Q: What does HSE06+SOC give for hole carriers in Au2PtF6 [P21/c, no. 14]?
A: The thermopower at 600 K for a doping level of 1e+18 cm⁻³ is 764 μV K⁻¹, the thermopower at 600 K for a doping level of 1e+19 cm⁻³ is 566 μV K⁻¹, the thermopower at 600 K for a doping level of 1e+20 cm⁻³ is 368 μV K⁻¹ and the thermopower at 600 K for a doping level of 1e+21 cm⁻³ is 177 μV K⁻¹.

Q: What does r²SCAN+rVV10 give for Mg3Sb2 [P-3m1] (remark: without LO-TO splitting)?
A: The maximum zone-center phonon frequency (no LO-TO splitting) is 253 cm^-1.

Q: What does r²SCAN+SOC give for hole carriers in WAlLaO6 [P312, no. 149]?
A: The thermopower at 600 K for a doping level of 1e+18 cm⁻³ is 820 μV K⁻¹, the thermopower at 600 K for a doping level of 1e+19 cm⁻³ is 622 μV K⁻¹, the thermopower at 600 K for a doping level of 1e+20 cm⁻³ is 425 μV K⁻¹ and the thermopower at 600 K for a doping level of 1e+21 cm⁻³ is 235 μV K⁻¹.

Task: estimate the r²SCAN+rVV10 and r²SCAN result for MgGa2SnAs4 [I-42m] (remark: signs depend on the cell's orientation).
Answer: piezoelectric coefficient d14 -0.7 pC/N and piezoelectric coefficient d36 -2.6 pC/N

Q: What does r²SCAN+SOC give for ScAuSrSe3 [P21/m, no. 11] (remark: The undoped crystal's own electrons and holes change the coefficient by 10 μV/K or more up to 10¹⁹ per cm³ at 300 K, up to 10²⁰ at 600 K and up to 10²⁰ at 900 K, and the second set's often at heavier doping and lower temperature too. Those values, of which some even have their sign reversed, hang on the gap, and on giving electrons and holes the same relaxation time. r2SCAN usually makes a gap too narrow. HSE06 gives these bands a gap of 0.50 eV)?
A: The electrical conductivity per relaxation time σ/τ of the undoped material at room temperature is 0.65 ×10¹⁸ per Ω m s, the electrical conductivity per relaxation time σ/τ of the undoped material at 600 K is 2.3 ×10¹⁸ per Ω m s and the electrical conductivity per relaxation time σ/τ of the undoped material at 900 K is 4.5 ×10¹⁸ per Ω m s.

Task: estimate the r²SCAN+U result for TiV3O8 [P1] (at 600 K).
Answer: phonon thermal conductivity 4.2 W/m·K, isotopically pure κ_ph 4.2 W/m·K, phonon thermal conductivity for a grain size of 100 nm 3.5 W/m·K, thermal diffusivity due to phonons 1.3 mm²/s, volumetric specific heat at constant volume 3.26 MJ/(m³ K) and specific-heat-weighted anharmonic phonon linewidth in percent of frequency 3.9

Q: What does r²SCAN+U give for V3Mg2O8 [C2/m, no. 12]?
A: The spontaneous polarization is 0.0 μC cm⁻².

Task: estimate the r²SCAN+SOC result for holes in PtS [P42/mmc] (remark: The undoped crystal's own electrons and holes change the coefficient by 10 μV/K or more up to 10¹⁸ per cm³ at 600 K and up to 10¹⁹ at 900 K, and the second set's often at heavier doping and lower temperature too. Those values, of which some even have their sign reversed, hang on the gap, and on giving electrons and holes the same relaxation time. r2SCAN usually makes a gap too narrow. HSE06 gives these bands a gap of 1.48 eV).
Answer: thermopower at 600 K for a doping level of 1e+18 cm⁻³ 616 μV K⁻¹, thermopower at 600 K for a doping level of 1e+19 cm⁻³ 455 μV K⁻¹, thermopower at 600 K for a doping level of 1e+20 cm⁻³ 276 μV K⁻¹ and thermopower at 600 K for a doping level of 1e+21 cm⁻³ 139 μV K⁻¹